Computed values

amorphous indium gallium zinc oxide with an atomic ratio of In:Ga:Zn = 1:2:1, O vacancy holding one H (charge 0; as H on metal; the missing O was bonded to 1 In, 2 Ga and 1 Zn; nearest metals Ga at 1.8 Å, In at 1.9 Å, Zn at 2.6 Å, Ga at 2.6 Å and In at 3.6 Å); r2SCAN meta-GGA (remark: not checked against measurements; a learned potential made the glass; this form is never the stable one in HSE06); standard deviation of the full EPR spectrum due to In, Ga and H hyperfine splittings 131.7 mT; standard deviation σ of the entire In, Ga and H hyperfine pattern in ESR after removing the nucleus with the largest contribution 69.1 mT; PR_spin (fraction of cell, ≈170 atoms) 0.046
the reaction 1/2 [Cu(Me-amd)]2(g) + 3/2 N2O(g) → Cu(s) + CH3NC(CH3)NCO(g) + H2(g) + 3/2 N2(g) + 1/2 H2O(g), Me-amd: N,N'-dimethylacetamidinate; ωB97M(2) with measured sublimation enthalpies (remark: the same calculation in ωB97M-V missed its lab check); enthalpy of reaction at 298 K -3.47 eV
β-Si3N4(0001) with 6.0 × 10¹⁴ Cl/cm² and 6.0 × 10¹⁴ NH/cm², etch step (*N)SiCl3 + HF(g) → *NH + SiCl3F(g) (HF breaking the last Si-N back bond; once the site has reacted with 2 HCl), 1.50 nm² slab model; transition-state theory on r²SCAN+rVV10 (remark: this method missed its lab check on barriers; a higher saddle may lie on the way; includes the strain of a crowded layer); decadic logarithm of the barrier-crossing frequency per vacant site in s⁻¹ from the gas at 1 Torr and 25 °C -5.2; decadic logarithm of the barrier-crossing frequency per vacant site in s⁻¹ from the gas at 1 Torr and 250 °C -2.0; decadic logarithm of the barrier-crossing frequency per vacant site in s⁻¹ from the gas at 1 Torr and 600 °C -0.3; log₁₀ of the surface reaction rate constant k (s⁻¹) from the adsorbed state at 25 °C -0.1; log₁₀ of the surface reaction rate constant k (s⁻¹) from the adsorbed state at 250 °C 5.0; log₁₀ of the surface reaction rate constant k (s⁻¹) from the adsorbed state at 600 °C 7.8
tetragonal SrTiO3(001), SrO-ended, hydroxylated and restructured, bearing OH bridged between two Sr as well as lattice OH, with 5.0 HF nm⁻² adsorbed, reaction HF(g) → HF(surface, split or whole), A = 1.21 nm² per surface cell; HSE06//r²SCAN+rVV10 (remark: not checked against measurements; a rebuilt layer, which a real surface needn't reach); integral reaction energy at this coverage, averaged from zero coverage -1.45 eV; incremental reaction energy, averaged from 3.3 per nm² up to this coverage -1.35 eV
O_i near the a-HfO2/a-SiO2 interface, within amorphous HfO2, 5.3 Å off interface 1, attached to 2 O in charge state q = +2, to 3 Hf in charge state q = -2; r2SCAN meta-GGA (remark: one site in one model; the glass itself may hold the carrier; the defect moves or rebonds away from this site; not converged with the cell's size; the same calculation in HSE06 missed its lab check); (+2/0) charge transition level above the VBM of amorphous HfO2 0.36 eV; (0/-2) charge transition level above the VBM of amorphous HfO2 0.98 eV
H-capped Si(111) (every first-layer Si bearing a single H), ordered monolayer of the alkene C13H24 (Si-H* + R-CH=CH2 → Si-CH2CH2R*, R = undec-10-enyl), packing density 5.21 molecules/nm², 2 per supercell; r²SCAN+rVV10 on rev-vdW-DF2 geometries (remark: this kind of calculation missed its lab check; such changes were mostly too negative); work function shift ΔΦ on coating (vacuum-level step, excluding band bending) -0.55 eV
MgO [Fm-3m], interstitial H, net spin 0 μB at charge +1 and 1 μB at charge 0; r²SCAN + one-dimensional multiphonon theory with HSE06 coupling (remark: one charge is never the lowest (negative U); one vibration describes it poorly; such values missed their lab check badly, and real capture can be far faster); σp (direct multiphonon, 300 K, q = 0) 7.6e-20 cm²
SiHCl3* dissociation into SiCl3* and H* on Si-terminated TaSi2(10-12) with 7.9 preadsorbed Cl atoms per nm², lateral cell area: 1.53 nm²; harmonic transition-state theory on r²SCAN+rVV10//rev-vdW-DF2 (remark: the same calculation in rev-vdW-DF2 missed its lab check on clean surfaces' barriers; the surface itself rearranges; counts from the reactant's rearranged layer; the top may be too high, as its layer is in a higher form than the reactant's; may include a further rebuilding of the surface; may be too fast, as any rise to the separated fragments isn't counted); log10 of the probability of reaction per impinging gas molecule at 300 °C, provided the layer does not block it -16.8